Task: estimate the r2SCAN result for CaNbO3 (space group R3c).
Answer: volume 12.4 Å³ per atom